DFT-r2SCAN gives the (101) face of AgCuGa4 in P4/mmm, #123 (13.7 Å slab) a mean nearest-neighbour (NN) spacing of 2.481 angstrom, a film thickness (nucleus to nucleus) of 11.79 angstrom and a shortest interatomic distance d_min of 2.400 angstrom.
DFT-HSE06 gives the (100) surface of Na4OI2 in I4/mmm (9.3 Å film) a calculated bandgap energy of 3.32 eV.
DFT-HSE06 gives Zr6SeS3 in Amm2 a cell volume per atom of 20.0 A^3/atom.
r2SCAN+SOC predicts that YGaAl2 in P4/mmm has a density of states within about 0.4 eV of the Fermi energy of 0.317 states/eV per atom.
PET-MAD-S 1.6 (machine-learned potential) gives Ta2W6NbMo in Amm2, #38 a polycrystalline transverse sound velocity of 2.387 km/s and a θ_D from elastic constants of 311.7 K.
BEEF-vdW predicts that Pd6AuSb2 in C2/m has a density of states within about 0.4 eV of the Fermi energy of 0.452 states/eV per atom.
PET-OMAD-S (machine-learned potential) gives Mg2Ru2P in P4/mbm, #127 a B_0 of 133 GPa.
DFT-HSE06 gives the (10-10) surface of Sr6ZnBi2 in P-62m (15.3 Å film) a calculated bandgap energy of 0.00 eV.
WC gives the (100) face of WRh2Cu in I4/mmm, #139 (7.7 Å slab) a density of states within about 0.2 eV of the Fermi energy of 1.028 states/eV per atom.
AM05 gives In substituting for Ag in Ba4Rh2Ag in I-42d (1 in 4) (remark: doubtful: it includes the strain energy of another functional's geometry) an energy of substitution of 0.14 eV.
DFT-PBEsol predicts that a neutral Al vacancy in Ba4Au3Al in Pmm2 (32-atom cell, from the pure elements) has an energy of formation of 0.30 eV.
HISS predicts that V6RhSi in Pm-3 has a density of states within about 0.4 eV of the Fermi energy of 0.656 states/eV per atom.